AlH(CH$_{3}$)$_{2}$(a) → Al(CH$_{3}$)$_{2}$(a) + H(a) on CoAl(110)-Al/Co / RPBE//rev-vdW-DF2 (remark: it probably has a faster way to split) / activation barrier from the adsorbed reactant 0.02 eV / energy of the transition state relative to the gas-phase reactant -1.80 eV
the reaction CHCC(C)CHCHC* → CCHCHC(C)CC* + H* on Ir(211) / r2SCAN+rVV10//rev-vdW-DF2 (remark: the same calculation in rev-vdW-DF2 missed its lab check) / activation barrier from the adsorbed reactant 0.86 eV
SiH$_{3}$(a) → SiH$_{2}$(a) + H(a) on the Si-terminated (10$\bar{1}$2) face of TaSi$_{2}$ / optB88-vdW//rev-vdW-DF2 (remark: the same calculation in rev-vdW-DF2 missed its lab check) / activation barrier from the adsorbed reactant 0.34 eV
Rh(CH$_{3}$)(CO)$_{2}$(ads) → Rh(CO)$_{2}$(ads) + CH$_{3}$(ads) on Rh(211) / optB88-vdW//rev-vdW-DF2 (remark: the same calculation in rev-vdW-DF2 missed its lab check) / activation barrier from the adsorbed reactant 0.03 eV
reaction Ni(cyclo[C(CHCH3)CHCHCHCH])(EtCp)* → Ni(EtCp)* + cyclo[C(CHCH3)CHCHCHCH]* on Ni(111) / r2SCAN+rVV10//rev-vdW-DF2 (remark: the same calculation in rev-vdW-DF2 missed its lab check; its magnetic state may differ from rev-vdW-DF2's) / activation barrier from the adsorbed reactant 0.47 eV
CH$_{3}$N(a) → CH$_{3}$(a) + N(a) on Al$_{3}$Sc(111)-Al/Sc / r2SCAN+rVV10//rev-vdW-DF2 (remark: the same calculation in rev-vdW-DF2 missed its lab check) / activation barrier from the adsorbed reactant 2.11 eV
CH$_{3}$N(a) → CH$_{2}$N(a) + H(a) on the Ru(10$\bar{1}$5) facet / rev-vdW-DF2 (remark: this method missed its lab check) / activation barrier from the adsorbed reactant 0.63 eV
cleavage of hydrogen from surface-bound CH$_{2}$CHCH, with CHCHCH and H both staying adsorbed, on C54-TiSi$_{2}$(111) terminated by silicon / optB88-vdW//rev-vdW-DF2 (remark: the same calculation in rev-vdW-DF2 missed its lab check; the surface itself rearranges) / activation barrier from the adsorbed reactant 0.76 eV
CHNH* ⟶ HCN* + H* at the Si-terminated (011) facet of RhSi (MnP structure type, lattice constants b < a < c) / r2SCAN+rVV10//rev-vdW-DF2 (remark: the same calculation in rev-vdW-DF2 missed its lab check) / activation barrier from the adsorbed reactant 1.52 eV
CNH$_{2}$(a) → CNH(a) + H(a) on the Al-terminated (110) face of Al$_{3}$Ta / rev-vdW-DF2 (remark: this method missed its lab check) / activation barrier from the adsorbed reactant 1.19 eV
Al(CH$_{3}$)I$_{2}$(ads) → AlI$_{2}$(ads) + CH$_{3}$(ads) on Mo(111) / r2SCAN+rVV10//rev-vdW-DF2 (remark: the same calculation in rev-vdW-DF2 missed its lab check) / activation barrier from the adsorbed reactant 0.55 eV / energy of the transition state relative to the gas-phase reactant -3.97 eV
reaction Al(CH3)2Cl* → Al(CH3)2* + Cl* on Al-terminated θ-CuAl2(001) precovered with 2.2 acac per nm², 1.83 nm² cell, acac: acetylacetonate / optB88-vdW//rev-vdW-DF2 (remark: the same calculation in rev-vdW-DF2 missed its lab check on clean surfaces' barriers; the surface itself rearranges; the layer has a lower arrangement that the search missed; the saddle has no imaginary mode on a rigid slab) / activation barrier from the adsorbed reactant 0.81 eV